Calculated properties

With harmonic transition-state theory on rev-vdW-DF2, we obtain for CH3CHCH(ads) → CH3CCH(ads) + H(ads) on the Mo(321) surface (remark: this method missed its lab check on barriers; no saddle was found on the path) a log10 of the forward rate constant in s⁻¹ (200 °C) of 12.0, a log10 of the forward rate constant in s⁻¹ (300 °C) of 12.4, a log10 of the forward rate constant in s⁻¹ (400 °C) of 12.8 and a log10 of the backward rate constant in s⁻¹ (300 °C, per site at unit coverages) of 2.5.
Calculations on the reaction CH3C(CH2)CH3* → CH3C(CH)CH3* + H* on Ru(0001) with harmonic transition-state theory on rev-vdW-DF2 (remark: this method missed its lab check on barriers) yield a log10 of the forward rate constant in s⁻¹ (200 °C) of 11.6, a log10 of the forward rate constant in s⁻¹ (300 °C) of 11.9, a log10 of the forward rate constant in s⁻¹ (400 °C) of 12.1, a log10 of the backward rate constant in s⁻¹ (300 °C, per site at unit coverages) of 7.7 and a log10 of the reaction probability per collision from the gas (300 °C) of 0.0.